| Crystal | Symmetry | System | Method | Result |
|---|---|---|---|---|
| Cu2NiPt | P4/mmm | - | EAM (force field) | lowest optical phonon frequency at Γ (imaginary shown as negative) 144.9 1/cm |
| AlInGaBSb2As2 | Pm | - | rev-vdW-DF2 | calculated E_g 0.0 eV |
| ordered Sn0.5Ge0.2Si0.3 | Imm2 | -0.8% (100) biaxial strain | LDA | volume 27 Å³ per atom |
| Li2CdIn | F-43m | on the lattice of Li2IrIn | WC | DOS within ~0.2 eV of E_F 0.216 states/eV per atom; ⟨v_F⟩ 11.97 10⁵ m/s |